Calculated properties

| Compound | Space group | System | Method | Electronic DOS in a window of about ±0.2 eV centered on the Fermi energy [states/eV per atom] | Mean Fermi velocity ⟨v_F⟩ [10⁵ m/s] | Modulus of rigidity (Hill average) [GPa] | Young's modulus E in the Hill approximation [GPa] | C11 [GPa] | C12 [GPa] | expt. |
|---|---|---|---|---|---|---|---|---|---|---|
| hexagonal zirconium(III) nitride | P63/mmc, No. 194 | using the TaN cell parameters | PBEsol | 0.456 | 5.407 | 168.7 | 445.2 | 624.8 | 298.9 | unstrained ZrN (cubic rocksalt, Fm-3m): shear modulus = 157 GPa; unstrained ZrN (fcc, Fm-3m): Young's modulus = 495 GPa |